Simulation summary

compound  system  functional  remark  In 1s binding energy shift without final-state effects, relative to the In average in the defect-free film [eV]  In 1s binding energy shift without final-state effects, relative to the same atom in the absence of the defect [eV]
amorphous ternary oxide containing indium and zinc in a mole ratio of 5 to 1  In atom (with a share of the trapped electrons; neighbours O at 2.14, 2.22, 2.27, 2.30 and 2.43 Å; nearest metal Zn at 2.68 Å; 1.85 Å from the defect) at an O vacancy (charge 0; the missing O was bonded to 1 In and 2 Zn; nearest metals Zn at 1.6 Å, Zn at 1.6 Å, In at 1.8 Å, In at 3.1 Å and In at 3.6 Å)  r2SCAN  not checked against measurements; a learned potential made the glass; with the core hole its sign may differ  0.35  0.61